Calculated properties

Task: estimate the HSE06 on r2SCAN geometries result for Si3Ge (P-4m2) with Pb on 6.25% of the Ge sites (7.5×10²⁰ cm⁻³) (ordered alloy, periodic array of neutral dopants, at the undoped r2SCAN lattice, no spin-orbit coupling) (remark: not checked against measurements).
Answer: free carriers per dopant in the host bands 0.00, calculated bandgap of the undoped material 0.908 eV and calculated HOMO–LUMO gap of the doped supercell over the sampled k-points 0.807 eV

Q: What does DD-PBE0 on HSE06 geometries give for a gallium–scandium defect pair (GaMg–ScMg) in periclase (magnesia) (charge -1, spin 1/2, about C2v symmetry, nucleus: O with 5 Mg at 1.96 to 2.15 Å, 3.64 Å from the atom with the most spin, mean of 2 alike)?
A: The Fermi contact hyperfine coupling a_iso of ¹⁷O is -18.9 MHz, the anisotropic part b of the ¹⁷O hyperfine interaction (A∥ = a_iso + 2b) is -2.61 MHz, the ¹⁷O NQCC is 1.23 MHz and the ∫(ρ↑ − ρ↓) dV over the atom's Voronoi cell is 0.016 electrons.

Task: estimate the r²SCAN result for an O atom (bonded to 3 Ga; 2.88 Å from the defect) at an O vacancy (charge +2; the missing O was bonded to 3 Ga; nearest metals Ga at 2.4 Å, Ga at 2.7 Å, Ga at 2.9 Å, Ga at 3.3 Å and Ga at 3.5 Å) in a-In–Ga–Zn–O with cation ratio In:Ga:Zn = 1:4:1 (remark: not checked against measurements; a learned potential made the glass; without the cell's charged background, about 0.2 eV higher per unit of positive charge; with the core hole its sign may differ).
Answer: initial-state O 1s binding energy relative to the average for oxygen in the defect-free film 0.15 eV and defect-induced initial-state shift in the O 1s binding energy of the same atom 0.07 eV

Task: estimate the transition-state theory on RPBE with r2SCAN+rVV10's prefactor result for an isolated Ti adatom on Cu(111) under 3% biaxial tensile strain (remark: not checked against measurements; only a scale, as the barrier is under 3 kT).
Answer: jump rate per path along the easiest diffusion direction at 25 °C 1.2e+12 s⁻¹, jump rate per path along the easiest diffusion direction at 100 °C 1.3e+12 s⁻¹, jump rate per path along the easiest diffusion direction at 250 °C 1.5e+12 s⁻¹ and jump rate per path along the easiest diffusion direction at 400 °C 1.6e+12 s⁻¹

Task: estimate the r²SCAN result for a Ga atom (neighbours O at 1.86, 1.90, 1.92, 1.97 and 1.99 Å; nearest metal Ga at 2.95 Å; 3.68 Å from the defect) at an O vacancy holding one H (charge 0; as H on metal; the missing O was bonded to 3 Ga; nearest metals Ga at 1.9 Å, Ga at 2.2 Å, Ga at 2.3 Å, Ga at 3.0 Å and Ga at 3.5 Å) in amorphous Ga2O3 (remark: not checked against measurements; a learned potential made the glass; this method's Ga and In couplings were 30 to 70% too small in two measured radicals; the isotropic part lacks core polarization; this form is never the stable one in HSE06).
Answer: isotropic average Tr(A)/3 of the ⁶⁹Ga hyperfine tensor 39.0 MHz, ⁶⁹Ga principal hyperfine coupling (smallest in magnitude) 36.6 MHz, principal ⁶⁹Ga hyperfine coupling constant of intermediate magnitude 37.2 MHz and largest-magnitude principal value of the ⁶⁹Ga hyperfine tensor 43.2 MHz

Task: estimate the HISS result for a carbon–tin defect pair (CO–SnHf) in monoclinic hafnium dioxide in P21/c, No. 14 (O site surrounded by 4 Hf atoms averaging 2.20 Å away, m_tot(q = -1) = 1 μB, m_tot(q = -2) = 0 μB) (remark: one charge is never the lowest (negative U); such barriers missed their lab check, and real ones can be far lower).
Answer: classical e⁻ capture barrier (CCD curve crossing, q_initial = -1) 0.80 eV and Marcus-theory energy barrier to electron capture, initial charge -1 0.78 eV

Task: estimate the PBE0-D3(BJ) on r2SCAN+rVV10 geometries result for the reaction Hf-O + H2 → Hf-H + H-O of one molecule with one Hf-O bond in amorphous HfAl2O5 (at one 2.11 Å bond picked as typical, with the attacked Hf bonded to 7 O, and the leaving O to 2 Al and 1 Hf at angles of 100° and 101° to the bond) (remark: a learned potential made the glass).
Answer: calculated Γ-point band gap of the cell before the molecule is introduced 6.57 eV and calculated supercell band gap at Γ with the unreacted molecule nearby 6.38 eV

Q: What does RPBE//rev-vdW-DF2 give for Ir(C2H4)* → Ir* + C2H4* on Ir(111) with 5.8 preadsorbed N atoms per nm² (supercell area of 1.03 nm²) (remark: the surface itself rearranges; only an estimate, as no saddle converged)?
A: The energy barrier for the surface reaction from the adsorbed initial state is 2.33 eV and the reverse E_a relative to isolated adsorbed products is 1.30 eV.

Q: What does ωB97M(2) with measured sublimation enthalpies give for the reaction W((CH3)3CN)2(N(CH3)2)2(g) + 12 O2(g) → W(s) + 12 CO2(g) + 15 H2(g) + 2 N2(g) (remark: the same calculation in ωB97M-V missed its lab check)?
A: The Δ_rH(298 K) is -45.41 eV.

Q: What does r2SCAN with HSE06 band edges give for Cu on Zn's site in MgZn3Se4 in P-43m (an ordered alloy) (remark: this method missed its lab check on levels)?
A: The zero-phonon line for electron capture in charge state 0 is 1.65 eV, the relaxation energy E_rel (electron capture, initial charge 0) is 0.22 eV, the avg. phonon energy (e⁻ capture at q = 0) is 25 meV, the lower bound on the electron–phonon coupling strength (Huang–Rhys S) for electron capture at defect charge 0 is 8.8, the classical electron capture barrier for charge state 0 is 2.34 eV and the 300 K emission peak width (FWHM) for capture of a CBM electron by the 0 charge state is 0.26 eV.

Q: What does HSE06 + transition-state theory with r2SCAN prefactors give for F_i in a-In-Ga-O (In:Ga = 1:5) (site average) (remark: a learned potential made the glass; not checked against measurements; a lower hop is often missed; one hop doesn't show how mobile it is)?
A: The log10 k_hop for F relocating by its lowest-barrier hop, k in s⁻¹, q = -1, 100 °C is 0.5, the log10 k_hop for F relocating by its lowest-barrier hop, k in s⁻¹, q = -1, 250 °C is 4.1 and the log10 k_hop for F relocating by its lowest-barrier hop, k in s⁻¹, q = -1, 400 °C is 6.0.

Task: estimate the HSE06-D3(BJ)//r2SCAN+rVV10 result for the etch step (*O)3Si(OH) + HF(g) + HF(g) → (*O)3SiF + HF(g) + H2O(g) (HF replacing OH, with a second HF as the proton's relay) on α-cristobalite SiO2(101) with 4.9 single Si-OH groups per nm² (1.63 nm² supercell) (remark: not checked against measurements).
Answer: total co-adsorption energy of the two molecules in the initial state, negative for binding -1.28 eV

Task: estimate the r²SCAN result for cubic platinum (Pt) in Fm-3m, No. 225 (under (110)[1-10] shear, all other stress components relaxed) (remark: a lower, probably false magnetic state was set aside).
Answer: strain perpendicular to the slip plane at a shear strain of 1.4% 0.0 % and strain perpendicular to the slip plane at a shear strain of 3.5% -0.1 %

Q: What does transition-state theory with Eckart tunneling on ωB97M-V//ωB97X-D3(BJ) give for the gas-phase abstraction Mo((CH3)3CN)2Cl2 + CH3 → Mo((CH3)3CN)2Cl + CH3Cl (remark: not checked against measurements)?
A: The log10 k at 100 °C (high-pressure limit, k in cm³ molecule⁻¹ s⁻¹) is -25.2, the log10 k at 200 °C (high-pressure limit, k in cm³ molecule⁻¹ s⁻¹) is -22.6, the log10 k at 300 °C (high-pressure limit, k in cm³ molecule⁻¹ s⁻¹) is -20.9 and the log10 k at 400 °C (high-pressure limit, k in cm³ molecule⁻¹ s⁻¹) is -19.7.

Task: estimate the CCSD(T)//ωB97X-D3(BJ) result for the homogeneous gas-phase protolytic reaction between B(CH3)(NH2)2 and NH3 producing B(NH2)3 and CH4.
Answer: ΔH_r(T = 298 K) -70.5 kJ/mol

Q: What does r²SCAN give for Si diffusion along the (21-31) twin boundary in hcp Ru (remark: this method missed its lab check)?
A: The migration energy of the substitutional silicon–ruthenium vacancy complex along [-12-1-3] is 1.38 eV, the migration barrier of the pair of substitutional Si and a vacancy on Ru sites (in the plane, perpendicular to [-12-1-3]) is 1.95 eV, the Si interstitial(cy) migration barrier along [-12-1-3] is 1.70 eV and the migration barrier of the Si interstitial or interstitialcy (in the plane, perpendicular to [-12-1-3]) is 2.20 eV.